Calculated properties

- gaseous AuI2, name: gold diiodide: ωB97X-D3(BJ) Au-I distance (center to ligand) 2.484 Å, I-Au-I angle 180 degrees
- gaseous AuI2⁺, triplet, cation of: gold diiodide: ωB97X-D3(BJ) (remark: a ground state's spin is unsure) Au-I distance (center to ligand) 2.525 Å, I-Au-I angle 179 degrees